First-principles data

When Fe3CoSn8 in P422 is calculated with BLYP (remark: not the ground state; doubtful: it includes the strain energy of another functional's geometry), the ΔE_f is 0.28 eV atom⁻¹.
We ran r2SCAN+D3(BJ) on LuZnAsO in R-3m and found that its direction-averaged hole mass m_h (harmonic mean) is 0.310 m₀.
When Sc3CuGa5 in P-62m is calculated with PBEsol, the atomic volume is 16.6 Å³/atom.
When MoSn2S6 in R-3 is calculated with r2SCAN+rVV10, the compression modulus is 39 GPa.
We ran LDA on ZnInAlSe3Te in P1 and found that its ΔE_f is -0.59 eV atom⁻¹.
We ran r2SCAN+D3(BJ) on HfZrS2Te2 in Cm (+2% equibiaxial strain in (100)) and found that its unit-cell parameter a is 13.98 Å, its unit-cell edge length b is 3.902 Å, its c lattice constant is 6.705 Å, its crystal density is 5.837 g/cm³, its mean NN distance is 2.666 Å and its shortest bond length from S to its first coordination sphere is 2.524 Å.
We ran HSE06 on NbWTe4 in Cm and found that its average DOS within approximately ±0.2 eV of the Fermi level is 0.323 states/eV per atom.
When PdCuAl2 in P4/mmm is calculated with HSE06, the stiffness matrix element C13 is 133.1 GPa, the stiffness matrix element C33 is 177.0 GPa, the stiffness matrix element C44 is 100.5 GPa, the Voigt-Reuss-Hill Poisson ratio ν_VRH is 0.335, the speed of sound (longitudinal, polycrystalline) is 5.684 km s⁻¹ and the speed of sound (shear waves, polycrystal) is 2.834 km s⁻¹.
When Sr3AlO in Pm-3m is calculated with HSE06, the average DOS within approximately ±0.2 eV of the Fermi level is 0.414 states/eV per atom.
When CaAuZn2Si in I4mm is calculated with optB88-vdW, the average DOS within approximately ±0.2 eV of the Fermi level is 0.318 states/eV per atom.
When WTi4C5 in I4/m is calculated with HSE12s, the average DOS within approximately ±0.2 eV of the Fermi level is 0.217 states/eV per atom.
When CuAu-type In0.5Ga0.5As (+1% uniaxial strain parallel to [001]) is calculated with PET-OMat-S+D3(BJ) (machine-learned potential), the total energy per atom referenced to zero strain is 0.440 meV per atom and the uniaxial stress σ (positive in tension) is 0.563 GPa.